Computed values

Crystal  System  Theory  Remark  Result
clean TiN(100)  reaction [C5H7N2]* + Ru(tmm)(CO)3 → [C5H7N2]Ru(tmm)(CO)2* + CO (Ru(tmm)(CO)3 = tricarbonyl(trimethylenemethane)ruthenium) at a full inhibitor layer of 1,3-dimethylimidazol-2-ylidene (bound by IMe → C5H7N2* + ½ H2; 3.4 per nm²), in-plane cell area 1.78 nm²  rev-vdW-DF2//r2SCAN+rVV10  not checked against measurements; from a constrained structure, not a true saddle; its electronic state is in doubt  E_a from the adsorbed state 4.15 eV
bare copper(111)  reaction Ir(MeCp)(chd) → Ir(MeCp)* + chd* (Ir(MeCp)(chd) = (1,3-cyclohexadiene)(methylcyclopentadienyl)iridium), in-plane cell area 0.88 nm²  r2SCAN+rVV10  this method missed its lab check on barriers  E_a from the adsorbed state 0.99 eV; ΔE‡ relative to the separated reactants 0.08 eV
bare cobalt(0001)  reaction C5H7O2* + H2 → Hacac + H* at a full inhibitor layer of acetylacetone (enol) (bound by Hacac → C5H7O2* + ½ H2; 2.7 per nm²), in-plane cell area 1.47 nm²  optB88-vdW//r2SCAN+rVV10  r2SCAN+rVV10 missed its lab check on layers' densities and losses  E_a from the adsorbed state 1.23 eV; ΔE‡ relative to the separated reactants 1.12 eV; net reaction energy with reactants and products at infinite separation 0.58 eV
bare ruthenium(0001)  reaction Mn(EtCp)2 → Mn(EtCp)* + EtCp* (Mn(EtCp)2 = bis(ethylcyclopentadienyl)manganese), in-plane cell area 1.01 nm²  optB88-vdW//r2SCAN+rVV10  r2SCAN+rVV10 missed its lab check on barriers; crowded by its periodic images; from a constrained structure, not a true saddle; the adsorbed molecule has a nearly broken bond  E_a from the adsorbed state 0.57 eV
Ge(100)-(2×1), with one H on each dimer atom  reaction Ge-H* + RuO4 → Ge-(RuO4·H)*, 1.28 nm² cell  rev-vdW-DF2//r2SCAN+rVV10  r2SCAN+rVV10 missed its lab check on barriers; a lower path may exist; an electron probably moves on adsorption; the path was followed in a higher electronic state  E_a from the adsorbed state 0.12 eV
amorphous HfO2 with 6.7 OH per nm²  reaction O-H* + MoCp2H2 → O-MoH(C5H5)2* + H2 (MoCp2H2 = bis(cyclopentadienyl)dihydridomolybdenum), 1.19 nm² cell  rev-vdW-DF2//r2SCAN+rVV10  r2SCAN+rVV10 missed its lab check on barriers; one patch of a glass that a learned potential made  E_a from the adsorbed state 2.03 eV; ΔE‡ relative to the separated reactants 0.94 eV
Si(100)-(2×1), with one NH2 and one H on each dimer, and every NH2 on the same side of the row  reaction Si-H* + Hf(NEtMe)4 → Si-Hf(NEtMe)3* + HNEtMe (Hf(NEtMe)4 = tetrakis(ethylmethylamido)hafnium), 1.18 nm² cell  optB88-vdW//r2SCAN+rVV10  r2SCAN+rVV10 missed its lab check on barriers; a lower path may exist; crowded by its periodic images  E_a from the adsorbed state 1.09 eV; ΔE‡ relative to the separated reactants -0.12 eV
α-cristobalite SiO2(101) with 4.9 NH2 per nm²  reaction N-H* + RuCp2 → N-Ru(C5H5)* + CpH (RuCp2 = bis(cyclopentadienyl)ruthenium), 1.63 nm² cell  rev-vdW-DF2//r2SCAN+rVV10  r2SCAN+rVV10 missed its lab check on barriers; a higher saddle may lie on the way; the slab has a lower form; the surface is metastable, as it has a lower form  E_a from the adsorbed state 2.42 eV; ΔE‡ relative to the separated reactants 1.73 eV
uncovered cubic TaN(100) in a distorted form  reaction HfCp(OMe)3 → Hf(C5H5)(OMe)2* + OMe* (HfCp(OMe)3 = (cyclopentadienyl)trimethoxohafnium), in-plane cell area 1.54 nm²  RPBE//r2SCAN+rVV10  r2SCAN+rVV10 missed its lab check on barriers; a structure isn't fully relaxed; its electronic state is in doubt; the ideal slab's distortion is peculiar to this cell  E_a from the adsorbed state 1.51 eV; ΔE‡ relative to the separated reactants 0.22 eV
Si0.5Ge0.5(100)-(2×1), with one H on each dimer atom  reaction Si-H* + Hf(NEtMe)4 → Si-NEtMe* + HfH(NEtMe)3 (Hf(NEtMe)4 = tetrakis(ethylmethylamido)hafnium), 1.22 nm² cell  ωB97M-V//r2SCAN+rVV10  r2SCAN+rVV10 missed its lab check on barriers; a lower path may exist; crowded by its periodic images; one random arrangement of the alloy  E_a from the adsorbed state 0.96 eV; ΔE‡ relative to the separated reactants -0.05 eV
a-MoO3 with 4.1 OH/nm² (Mo native oxide model)  reaction O-H* + Mo(PhEt)2 → O-Mo(PhEt)(PhEt·H)* (Mo(PhEt)2 = bis(ethylbenzene)molybdenum), in-plane cell area 1.46 nm²  HSE06-D3(BJ)//r2SCAN+rVV10  r2SCAN+rVV10 missed its lab check on barriers; a higher saddle may lie on the way; a lower path may exist; one patch of a glass that a learned potential made; other bonds change too  E_a from the adsorbed state 1.59 eV; ΔE‡ relative to the separated reactants -0.94 eV
amorphous WO3 with 4.1 × 10¹⁴ OH/cm² (model of W native oxide)  reaction Mo(cht)(CO)3 → Mo(cht)(CO)2* + CO (Mo(cht)(CO)3 = tricarbonyl(cycloheptatriene)molybdenum), in-plane cell area 1.46 nm²  rev-vdW-DF2//r2SCAN+rVV10  r2SCAN+rVV10 missed its lab check on barriers; a structure isn't fully relaxed; one patch of a glass that a learned potential made; the path was followed in a higher electronic state  E_a from the adsorbed state 1.75 eV; ΔE‡ relative to the separated reactants 0.95 eV
amorphous-like RuO2 layer on Ru(0001) with 3.8 surface OH per nm² (modelling Ru's native oxide)  reaction [C6H6N]* + MoCl5 → Cl* + [C6H6N]MoCl4 at a full inhibitor layer of aniline (bound by aniline + OH* → C6H6N* + H2O; 3.8 per nm²), in-plane cell area 1.57 nm²  optB88-vdW//r2SCAN+rVV10  not checked against measurements; a structure isn't fully relaxed; from a constrained structure, not a true saddle; its electronic state is in doubt; one patch of a glass that a learned potential made; the adsorbed precursor is ionized, so this holds only at about one per cell  E_a from the adsorbed state 1.17 eV
Cu2O(100) with 5.6 bridging OH per nm² (a model of copper's native oxide), carrying the product of Mo(cht)(CO)3 → Mo(cht)(CO)2* + CO  reaction Mo(cht)(CO)2* + H2 → Mo(cht)(CO)(H2)* + CO, in-plane cell area 1.43 nm²  optB88-vdW//r2SCAN+rVV10  not checked against measurements; an unconfirmed saddle; the adsorbed and transition states count from slightly different forms of the surface  E_a from the adsorbed state 1.29 eV
amorphous Al2O3 with 7.2 OH per nm², carrying the product of O-H* + MoCp2H2 → O-MoH2(C5H5)* + CpH  reaction MoH2(C5H5)* + H2 → MoH3(C5H5)* + H* (with that H on an atom that held the fragment), in-plane cell area 1.11 nm²  ωB97M-V//r2SCAN+rVV10  not checked against measurements; one patch of a glass that a learned potential made; the slab has a lower form  E_a from the adsorbed state 1.21 eV; ΔE‡ relative to the separated reactants 1.08 eV; reaction energy before product desorption, relative to the separated reactants 0.40 eV
4H-SiC(0001), with one OH on each top Si atom  reaction O-H* + RuCp2 → O-Ru(C5H5)* + CpH (RuCp2 = bis(cyclopentadienyl)ruthenium), 0.98 nm² cell  rev-vdW-DF2//r2SCAN+rVV10  r2SCAN+rVV10 missed its lab check on barriers; a lower path may exist; on the hexagonally stacked one of this polytype's two terraces  E_a from the adsorbed state 2.91 eV; ΔE‡ relative to the separated reactants 2.45 eV
bare TiC(100)  reaction MoOCl4 → MoOCl3* + Cl*, 1.21 nm² cell  r2SCAN+rVV10  this method missed its lab check on barriers  E_a from the adsorbed state 0.66 eV; ΔE‡ relative to the separated reactants -3.20 eV
(0001) face of beta-Si3N4 carrying 6.0 silicon-hydrogen bonds and 6.0 NH groups per square nanometre  reaction Si-H* + Ru(EtCp)2 → Si-Ru(EtCp)* + EtCpH (Ru(EtCp)2 = bis(ethylcyclopentadienyl)ruthenium), in-plane cell area 1.50 nm²  HSE06-D3(BJ)//r2SCAN+rVV10  r2SCAN+rVV10 missed its lab check on barriers  E_a from the adsorbed state 2.86 eV; ΔE‡ relative to the separated reactants 1.93 eV